DFT results

At the r2SCAN+rVV10 level, Cu on Ru(0001)-supported pseudomorphic bilayer Mo (one adatom) (remark: a lower site may have been missed; the adatom is partly embedded, or the surface buckles under it; probably depends on the cell's size; the added element's arrangement is assumed) shows a shortest adatom–Mo bond length at the global-minimum site of 2.51 angstrom, a perpendicular height over the clean surface's highest atom, in the most favorable site of 1.93 angstrom, a Bader charge at the most stable site of -0.18 e and a magnitude of the Hirshfeld atomic spin population N↑ − N↓ of the adatom at the minimum-energy site of 0.00 μB.
According to r2SCAN+rVV10, Cu/Mo(211) (single adatom) (remark: the slab's magnetism may be an artefact) has a shortest distance to an Mo atom at the transition state of the lowest-barrier hop of 2.49 angstrom, a height above the topmost atom of the clean surface at the saddle point of the lowest-barrier hop of 1.28 angstrom, a Bader charge at the saddle point for the most favorable hop of -0.28 e and an abs(ms) of the adatom from Hirshfeld partitioning, saddle point of the lowest-barrier hop of 0.01 μB.
According to rev-vdW-DF2, an isolated Nb adatom on clean β-Mo₂N(001) has a shortest distance to an Mo atom at the transition state of the lowest-barrier hop of 2.32 angstrom, a height above the topmost atom of the clean surface at the saddle point of the lowest-barrier hop of 1.46 angstrom, a Bader charge at the saddle point for the most favorable hop of 0.47 e and an abs(ms) of the adatom from Hirshfeld partitioning, saddle point of the lowest-barrier hop of 0.00 μB.
At the DFT (PBEsol) level, a single W adatom on Cu(111) with Mo in a quarter of its top layer (remark: the adatom is metastable, as it's lower once it enters or rearranges the surface; the adatom is partly embedded, or the surface buckles under it; the added element's arrangement is assumed) shows a shortest adatom–Mo bond length at the global-minimum site of 2.16 angstrom, a perpendicular height over the clean surface's highest atom, in the most favorable site of 1.45 angstrom, a Bader charge at the most stable site of 0.22 e and a magnitude of the Hirshfeld atomic spin population N↑ − N↓ of the adatom at the minimum-energy site of 0.01 μB.